DFT (PBEsol) run on rhombohedral Ta6W in R-3, rhombohedral finished: calculated bandgap energy = 0.00 eV
r2SCAN meta-GGA run on orthorhombic Cs2WO4 in Pnma, orthorhombic finished: calculated bandgap energy = 5.52 eV